crystal; symmetry; case; functional; DOS within ~0.4 eV of E_F [states/eV per atom]
orthorhombic Mg2Cu5Ga4; Fmmm; neutral Cu vacancy (site 3 of 3), cell size N_atoms = 33; DFT-HSE06; 0.230
rhombohedral Mg4IrRh3; R-3m; -; HSEsol; 0.372
tetragonal Mg2Sc3Hf; P4/mmm; In on the Mg site, site fraction 1/8; DFT (LDA); 1.135
monoclinic InGa7N7As; Pm; -; DFT-r2SCAN; 0.055